{"formula": "monoclinic Ni4B3", "xc": "r²SCAN", "nearest-neighbour B–B distance [Å]": 1.87, "nearest-neighbour bond length d(Ni–B) [Å]": 2.04}
{"formula": "ScCo5", "sg": "F-43m", "xc": "r²SCAN", "N(E_F) [per eV per atom]": 0.87}
{"formula": "InAu4AgMg2", "sg": "R-3m, No. 166", "xc": "r²SCAN", "In 5p orbital occupancy per atom": 2.9, "mean energy of the filled indium 5p states measured from the Fermi level [eV]": -3.87}
{"formula": "RbBiS2", "sg": "R3m", "xc": "r2SCAN+rVV10", "hole effective mass in the ab plane [m0]": 1.3, "m*_h,∥c [m0]": 6.7}
{"formula": "TbSrKBr6", "sg": "P-31c, No. 163", "xc": "r2SCAN+rVV10 shifted to the HSE06 gap", "refractive index for 589 nm light polarised normal to the c axis": 1.77, "refractive index n_c at 589 nm": 1.75}
{"formula": "PdTi3C", "sg": "Imma, No. 74", "xc": "r²SCAN", "Ti 3d orbital occupancy per atom": 2.8, "mean energy of the filled titanium 3d states measured from the Fermi level [eV]": -2.15, "Pd 4d orbital occupancy per atom": 9.1, "mean energy of the filled palladium 4d states measured from the Fermi level [eV]": -3.89, "C 2p orbital occupancy per atom": 3.5, "mean energy of the filled carbon 2p states measured from the Fermi level [eV]": -3.60}
{"formula": "VMn2Tl3Se6", "sg": "C2/m, No. 12", "xc": "r²SCAN", "enthalpy of formation [eV/atom]": -0.71}
{"formula": "infinite-layer CuSrO2", "xc": "r²SCAN", "Cu 3d orbital occupancy per atom": 9.3, "mean energy of the filled copper 3d states measured from the Fermi level [eV]": -2.99, "O 2p orbital occupancy per atom": 5.2, "mean energy of the filled oxygen 2p states measured from the Fermi level [eV]": -2.81}